Computed values

We ran r²SCAN on FeSi2 in Cmce, orthorhombic and found that its formation enthalpy is -0.3 eV/atom. When FeSi2 (Cmce) is measured, the formation enthalpy is -18.6 kcal/mol, or -0.269 eV/atom (298 K). We ran GGA-PBEsol on Cd3ZnTe4 in Cm and found that its effective mass of electrons is 0.06 m_e.